Computed values

We ran DFT (PBE) on In3Al2P5 in R3m and found that its unit-cell parameter a is 4.084 angstrom, its cell length c is 50.16 angstrom, its mass per unit volume is 3.805 g cm⁻³, its mean nearest-neighbour distance is 2.467 angstrom and its shortest interatomic distance is 2.372 angstrom.

We ran DFT-LDA on oxygen on the nitrogen site (site 1 of 3) in trigonal Al₂NP in P3m1 (1-in-9 replacement) and found that its unit-cell parameter a is 3.529 angstrom, its cell length c is 16.68 angstrom, its ⟨d⟩ from the doped site to its 4 NNs is 2.130 angstrom and its volumetric strain based on volume per atom is 1.168 %.

We ran DFT (PBEsol) on Mg substituting for Hg in CaHgBi in F-43m (1 in 8) and found that its unit-cell parameter a is 7.150 angstrom, its ⟨d⟩ from the doped site to its 8 NNs is 3.120 angstrom and its volumetric strain based on volume per atom is 0.154 %.

We ran PBE+D3(BJ) on lead on the gallium site (site 2 of 3) in trigonal ordered In₀.₂₅Ga₀.₇₅Te₀.₅Se₀.₅ in P3m1 (1-in-12 replacement) and found that its unit-cell parameter a is 4.043 angstrom, its cell length c is 16.36 angstrom, its ⟨d⟩ from the doped site to its 4 NNs is 2.814 angstrom and its volumetric strain based on volume per atom is 2.298 %.